First-principles data

compound  case  method  remark  result
the aqueous cleavage of the Si-C bond of Si(OH)3-CH3 (a cluster model of a low-k organosilicate) by HF  2 further explicit waters, etchant at 1 mol/L, associative path  ωB97M-V/C-PCM//B3LYP-D4  this method missed its lab check; the change with temperature is unreliable  log10 of the Eyring rate constant per bond (s⁻¹) at 80 °C and 1 M etchant -14.2
the aqueous cleavage of the Si-O bond of Si(OH)3-OTi(OH)3 (a cluster model of a silicate of Ti) by OH⁻  3 further explicit waters, etchant at 1 mol/L, associative path  LC-ωPBE-D3(BJ)/SMD//B3LYP-D4  this method missed its lab check; the change with temperature is unreliable; the metal has fewer neighbors than in many solids, so may react far more easily than its film; the metal may hold too few waters; forms with a further bridge, which can be much lower, were left out  log10 of the Eyring rate constant per bond (s⁻¹) at 80 °C and 1 M etchant 3.2
aqueous-phase reaction SiF3-Si(SiH3)(GeH3)2 + H2O (Si–Si cleavage, SiGe cluster model)  pure water, 3 explicit water molecules added, via the associative pathway  LC-ωPBE-D3(BJ)/SMD//B3LYP-D4  this method missed its lab check; the change with temperature is unreliable  common logarithm of the transition-state theory (TST) rate per bond per second in pure water at 80 °C -2.1; common logarithm of the transition-state theory (TST) rate per bond per second in pure water at 160 °C -0.8
the aqueous cleavage of the Si-O bond of SiH3-OH by F⁻  3 further explicit waters, etchant at 1 mol/L, associative path  ωB97M-V/C-PCM//B3LYP-D4  this method missed its lab check; rough, as its top isn't a saddle  log10 of the Eyring rate constant per bond (s⁻¹) at 25 °C and 1 M etchant -2.3